First-principles data

Zn-doped rock-salt MgO (8 Zn replacing Mg in 16 formula units), disorder modeled by one quasirandom supercell at zero stress / DFT (PBEsol) (remark: not checked against measurements) / energy relative to 0.5 rock-salt MgO + 0.5 wurtzite ZnO 101.4 meV per formula unit
added Zr atom in a-HfO$_{2}$, in charge state +4, mean value across supercells / DD-PBE0 on r2SCAN geometries (remark: not checked against measurements; a learned potential made the glass; a saddle is unconfirmed; a lower path may be missing) / barrier to migrate 10 Å from its lowest site 5.88 eV
Si(OH)-Si bond at a vertex of a ten-atom silicon cage with H caps, as on Si(111), under aqueous H$_{2}$O$_{2}$/HF oxidation, 3 additional explicit water molecules, 1 M preassociated etchant, stepwise oxidation / ωB97M-V/C-PCM//B3LYP-D4 (remark: this method missed its lab check) / Gibbs energy of the reactant complex relative to the separated reactants (25 °C) 22.7 kJ/mol / Gibbs energy of the first transition state relative to the separated reactants (Si-O forms and 3 H transfers, 25 °C) 106.0 kJ/mol / Gibbs energy of the intermediate relative to the separated reactants (adduct, 25 °C) 97.3 kJ/mol / Gibbs energy of the second transition state relative to the separated reactants (Si-O forms, Si-Si breaks, O-O breaks and 3 H transfers, 25 °C) 101.7 kJ/mol / Gibbs energy of the product complex relative to the separated reactants (25 °C) -490.0 kJ/mol
H-covered GaAs(110) at a coverage of 11.8 H atoms/nm², starting from the clean surface, removal of one surface atom as GaH2(g), surface area of 1.35 nm² per cell / rev-vdW-DF2//r2SCAN+rVV10 (remark: not checked against measurements; a rebuilt layer, which a real surface needn't reach; an upper bound) / removal energy (at the easiest site found, with any ligands taken from the surface) 3.28 eV
reaction RuCl* + H* → Ru* + HCl* on Al/Ru-terminated RuAl(110) / harmonic transition-state theory on RPBE//rev-vdW-DF2 (remark: the path's real top is probably higher; probably too high; only an estimate, as no saddle converged) / log10 of the forward rate constant in s⁻¹ (200 °C, per site at unit coverages) -10.4 / log10 of the forward rate constant in s⁻¹ (300 °C, per site at unit coverages) -6.0 / log10 of the forward rate constant in s⁻¹ (400 °C, per site at unit coverages) -2.9 / log10 of the backward rate constant in s⁻¹ (300 °C, per site at unit coverages) 11.0
GaInO$_{4}$Zn (space group P2/m, #10), substitutional W impurity at the In site (W$_{In}$), Ga and Zn ordered in rows, charge +2, spin 1/2, on the In site with 6 O at a mean 2.19 Å, about Ci symmetry, nucleus: W with 6 O at 1.92 to 2.04 Å, part of the defect and with the most spin / DD-PBE0 on HSE06 geometries (remark: transition-metal guests' couplings missed their lab check; sensitive to the k-mesh; much of the isotropic part may be the PAW potential's error; the PAW potential made test molecules' isotropic parts too large; the orbital term is left out, and may be large; the isotropic part lacks core polarization) / isotropic ¹⁸³W hyperfine coupling a -123 MHz
the second intermediate in the aqueous cleavage of the Ge-O bond of Ge(OH)-OGeOH (a cluster model of GeO) by OH⁻, 3 further explicit waters, etchant at 1 mol/L, associative path; at this point: adduct / B3LYP-D4/C-PCM / Ge-O distance (bond to the leaving group) 2.082 Å
interstitial H in amorphous In-Hf-Zn oxide (In:Hf:Zn = 3:1:2) / HSE06 (relaxed in HSE06) (remark: a learned potential made the glass; not checked against measurements; the RPA puts such levels lower in energy) / standard deviation over sites of the transition level (+1/-1, counting only the hydride at -1) 0.19 eV
a free-standing (-111) film of 6 cation layers cut from monoclinic (P21/c) Hf0.5Zr0.5O2, Hf and Zr in alternate planes, with 2 H2O taken up on each face, doped with 1 Sr for Hf and 1 O vacancy per 44 Å² cell, dopants in the second cation layer at the face with the higher vacuum level before doping / r2SCAN on r2SCAN+rVV10 geometries (remark: not checked against measurements; sensitive to the arrangement of H) / change on doping in the vacuum-level step (face with the higher vacuum level before doping minus face with the lower vacuum level before doping) -0.64 eV
reaction H$_{2}$* → 2 H* on Si-terminated tetragonal MoSi$_{2}$(112) precovered with 8.1 Cl per nm², in-plane cell area 1.24 nm² / harmonic transition-state theory on optB88-vdW//rev-vdW-DF2 (remark: the same calculation in rev-vdW-DF2 missed its lab check on clean surfaces' barriers; the layer has a lower arrangement that the search missed; the surface itself rearranges; counts from the reactant's rearranged layer; may include a further rebuilding of the surface; DFT didn't follow the whole path) / log10 of the reaction probability per collision from the gas (300 °C, if the layer doesn't block it) -9.1
hydroxylated (101) face of α-cristobalite SiO$_{2}$ with 4.9 OH nm⁻² present as single silanols, band of the O-H stretch of hydrogen-bonded OH bonded to Hf and Si (one mode per cell) at the reacting site before the step O-HfCl3* + glycol → O-HfCl2(OCH2CH2OH)* + HCl (earlier: HfCl4 binds at O-H and loses Cl as HCl), in-plane cell area of 1.6 nm² / r2SCAN+rVV10 / mean length of the stretching bonds 0.978 Å / Cartesian force constant between the bond's two atoms (along the bond) 42.9 eV/Å² / hydrogen-bond length from H to O 2.15 Å
SiO$_{2}$ on InGaZnO$_{4}$ (both amorphous, model 2), Si atom (bonded to 3 O at 1.59 Å and 1 F at 1.64 Å; bonded to the added F; 1.7 Å into the amorphous SiO2 from the interface) at an O vacancy with added F (charge +1; 0.5 Å into the amorphous SiO2 from the interface) in a stack / r2SCAN ΔSCF on HSE06 geometries (remark: atoms' shifts narrowly missed their lab check; one small model of the interface; includes a wider rearrangement of the stack; the frozen core made Si's shifts 12% too large in test molecules) / core-level Si 2p binding-energy shift (relative to the mean line inside the amorphous SiO2 without the defect) 1.17 eV
antipolar Pbca phase of ZrO$_{2}$ with Ga substituted on 12.5% of the cation sites and 3.12% of the O sites vacant for charge compensation, on a (001) polar-phase template at -2% epitaxial strain, in its own energetically favored orientation, one Zr$_{28}$Ga$_{4}$O$_{62}$ quasirandom configuration / r2SCAN+rVV10 / volume per cation site 33.20 Å³ / mean in-plane stress (positive if tensile) 0.8 GPa
Mo(NH$_{3}$)Br$_{3}$* → MoBr$_{3}$* + NH$_{3}$* on the Mo/N-terminated β-Mo$_{2}$N(001) surface / harmonic transition-state theory on RPBE//rev-vdW-DF2 (remark: the barrier may be far too high, as the path may not begin at the reactant's lowest pose; a reactant or product has no intact minimum; further bonds break past the saddle) / log10 of the forward rate constant in s⁻¹ (200 °C) 7.1 / log10 of the forward rate constant in s⁻¹ (300 °C) 8.1 / log10 of the forward rate constant in s⁻¹ (400 °C) 8.8
excess fluorine atom in a-W$_{2}$C, ensemble average over cells, no zero-point contribution / PBEsol on rescaled r2SCAN geometries (remark: not checked against measurements; the glass itself settled at a site, which makes this unsure; a most stable site has a host atom moved to another place, and a lower one may have been missed; the search's rougher settings may have chosen the wrong site or path; a learned potential made the glass) / solution energy at the most stable site (per atom, from F2 gas) -1.77 eV
bare Al(111), band of the torsion of CH3 bonded to N (one mode per cell) at the reacting site after the step SiMe3* → SiMe2* + Me* (earlier: SiMe3(NMe2) dissociates at its bond to NMe2), 1.1 nm² cell / r2SCAN+rVV10 (remark: not checked against measurements; the product may have lower forms) / infrared intensity (per cell, field normal to the surface) 0.2 km/mol
MoP (space group P$\bar{6}$m2, #187), N hopping between interstitial positions, along [001], the slowest diffusion direction / RPBE + harmonic transition-state theory on rescaled r2SCAN geometries and vibrations (remark: not checked against measurements; most of the impurity would be trapped at vacancies, so a measured diffusivity would be lower) / log10 of the diffusivity in m²/s (100 °C) -36.2 / log10 of the diffusivity in m²/s (400 °C) -22.6 / log10 of the diffusivity in m²/s (800 °C) -16.3 / activation energy of diffusion (Arrhenius slope at 400 °C) 2.26 eV / log10 of the diffusion prefactor D0 in m²/s (400 °C) -5.7
reactant-side complex (gas-phase ligand exchange, PtH$_{3}$F$_{3}$ + BH$_{3}$ → PtH$_{4}$F$_{2}$ + BH$_{2}$F), triplet spin state / ωB97X-D3(BJ) / B-F distance (bond that the reaction forms) 1.38 Å / B-F Mayer bond order (bond that the reaction forms) 0.91
non-crystalline In-Ga oxide of metal composition In:Ga = 2:1, In atom (bonded to 5 O; 3.82 Å from the defect) at interstitial H (charge -1; as H on metal; nearest metals In at 2.0 Å, In at 2.0 Å, Ga at 3.0 Å, Ga at 3.2 Å and In at 3.5 Å) / HSE06 on r2SCAN geometries (remark: such values missed their lab check, which had only other elements; a learned potential made the glass; usually not the lowest form at this charge; includes a lasting rearrangement of the glass) / quadrupole coupling C_Q of ¹¹⁵In -139 MHz
Si2N2O (space group Cmc21), Sc on Si's site, charge 0, spin 1/2, about C1 symmetry, nucleus: Sc with 1 O at 1.87 Å and 4 N at 1.98 to 2.86 Å, part of the defect, 2.19 Å from the atom with the most spin / r2SCAN on HSE06 geometries (remark: not checked against measurements) / quadrupole coupling eQVzz/h of ⁴⁵Sc -52.8 MHz
c-BN, substitutional Fe impurity at the B site (Fe$_{B}$), net magnetization 4 μB (q = +1), 5 μB (q = 0), metastable geometry for q = +1 / HISS (remark: a lower electronic state was found; such barriers missed their lab check, and real ones can be far lower) / Marcus capture barrier (hole capture at charge 0) 0.00 eV
a shorted capacitor of polar (Pca21) Hf0.5Zr0.5O2 (001) between Ti-ended TiN(111) electrodes, 8 cation planes thick, ordered alloy, rock-salt TiN strained to fit the film, abrupt single-domain model, polarization counted from cubic fluorite, with Sc in place of all the outermost cations and 1/2 O removed for each outermost cation at its top interface, polarized away from the top interface / r2SCAN+rVV10 (remark: not checked against measurements; the film became distorted at an interface) / out-of-plane polarization in the film's middle as a share of the bulk's 70 %
(2×1) phase of H-covered Ge(001), reaction GeH3SiH3(g) + H* → GeH3* + SiH4(g) (exchange with a surface group; the two bonds swap partners) at a surface Sn atom next to Ge, A = 2.56 nm² per surface cell / rev-vdW-DF2//r2SCAN+rVV10 (remark: not checked against measurements; the path's product lies well above the lowest) / reaction energy (from the separated reactants to the separated products) 0.39 eV / reaction energy (from the separated reactants to the adsorbed products, before desorption) 0.25 eV / desorption energy of the gaseous product 0.14 eV
H_i in a-In-Ga-Zn-O (In:Ga:Zn = 5:1:3), Δμ = 0 relative to ½H$_{2}$, E$_{F}$ = CBM, sample 2 with 168 atoms / HSE06 hybrid DFT (remark: a learned potential made the glass; the activation energy is too high, to judge by measurements) / lowest formation energy plus long-range migration barrier (charge +1) -0.10 eV
rutile O$_{2}$Ti, complex of interstitial H and a vacancy on the Ti sublattice (H$_{i}$–V$_{Ti}$), charge -3, Cs symmetry, atom: the defect's H, with 1 O as neighbours / r2SCAN meta-GGA (remark: the perfect host has unstable modes in r2SCAN) / on-site force constant (stiffest axis, with all other atoms held) 45.4 eV/Å² / on-site force constant (middle axis, with all other atoms held) 3.34 eV/Å² / on-site force constant (softest axis, with all other atoms held) 0.50 eV/Å² / harmonic zero-point energy with H less that with D 84 meV
monoclinic O$_{2}$Zr, complex of a substitutional Y impurity at the Zr site and a substitutional Cl impurity at the O site (Y$_{Zr}$–Cl$_{O}$), charge -1, spin 1/2, on the O site with 3 Zr at a mean 2.09 Å, about C1 symmetry, nucleus: Zr with 7 O at 2.00 to 2.34 Å, 3.29 Å from the atom with the most spin / HSE06 hybrid DFT (remark: hardly checked against measurements for such a metal; the orbital term is left out, and may be large; the isotropic part lacks core polarization) / axial ⁹¹Zr hyperfine coupling b (A∥ = a + 2b) -0.52 MHz
GeH(GeH$_{3}$)(OH)-GeH$_{3}$ germanium cluster model with its Ge-Ge bond oxidized by H$_{2}$O$_{2}$ and F⁻ in aqueous solution, 3 additional explicit water molecules, 1 M preassociated etchant, single-step oxidation / ωB97M-V/SMD//B3LYP-D4 (remark: this method missed its lab check; ωB97M-V's barriers for Ge and SiGe are far above those from measured etch rates) / gas-phase electronic part of the Gibbs energy barrier at 25 °C 11.9 kJ/mol / continuum solvation part of the Gibbs energy barrier at 25 °C 84.3 kJ/mol / zero-point part of the Gibbs energy barrier at 25 °C -3.1 kJ/mol / thermal enthalpy part of the Gibbs energy barrier at 25 °C -0.5 kJ/mol / entropic (-TΔS) part of the Gibbs energy barrier at 25 °C 56.2 kJ/mol
an antiparallel bilayer of CdI2-type ZnBr2 on SnS2 in AbC BaC stacking, sites lettered from the bottom, anions in capitals, strained to a common lattice / HSE06-D3(BJ) on r2SCAN+rVV10 geometries (remark: not checked against measurements; sensitive to the layer spacing, which this method didn't relax) / energy relative to AbC AcB stacking 1.32 meV per unit cell
hafnon (HfO$_{4}$Si), substitutional Sb impurity at the Hf site (Sb$_{Hf}$), M$_{tot}$ = 1 μ_B at q = 0, M$_{tot}$ = 0 μ_B at q = -1 / HISS (remark: one charge is never the lowest (negative U); such barriers missed their lab check, and real ones can be far lower) / classical capture barrier from the configuration-coordinate curves (electron capture at charge 0) 1.64 eV / Marcus capture barrier (electron capture at charge 0) 1.88 eV / classical capture barrier from the configuration-coordinate curves (hole capture at charge -1) 1.63 eV / Marcus capture barrier (hole capture at charge -1) 1.16 eV
non-crystalline In-Zn oxide of metal composition In:Zn = 2:1, O atom (bonded to 3 In; 3.90 Å from the defect) at an O vacancy holding two H (charge 0; as two H on metals; the missing O was bonded to 3 In and 1 Zn; nearest metals In at 2.0 Å, In at 2.1 Å, In at 2.4 Å, Zn at 2.7 Å and In at 3.3 Å) / r2SCAN meta-GGA (remark: not checked against measurements; a learned potential made the glass; with the core hole its sign may differ) / initial-state O 1s binding-energy shift (relative to its element's mean in the defect-free film) -0.15 eV / initial-state O 1s binding-energy shift (relative to the same atom without the defect) -0.10 eV
a-InGaZnO (In:Ga:Zn = 3:2:1), O atom (of a hydroxyl; neighbours Ga at 2.02 Å (which has 5 O), In at 2.17 Å (6 O), In at 2.21 Å (6 O); H at 0.994 Å; 0.99 Å from the defect) at interstitial H (charge +1; as a hydroxyl; nearest metals Ga at 2.4 Å, Ga at 2.6 Å, Ga at 2.6 Å, In at 2.6 Å and In at 2.9 Å), 1 eV broadening applied, energy calibrant: measured ZnO peak / r2SCAN with half a core hole (remark: not checked against measurements; a learned potential made the glass) / peak cross-section of the O K-edge absorption (1st of 4 peaks) 0.90 Mb / peak cross-section of the O K-edge absorption (2nd of 4 peaks) 0.81 Mb / peak cross-section of the O K-edge absorption (3rd of 4 peaks) 1.06 Mb / peak cross-section of the O K-edge absorption (4th of 4 peaks) 1.14 Mb
Mo3Si (space group Pm-3n), Ar trapped at a vacancy of Mo, Ar next to 10 Mo and 4 Si, including the vacancy's formation, Ar taken from Ar gas, removed Mo referred to the pure element / PBEsol on rescaled r2SCAN geometries (remark: not checked against measurements) / solution energy (without zero-point energy) 8.52 eV / solution energy (with zero-point energy from r2SCAN) 8.57 eV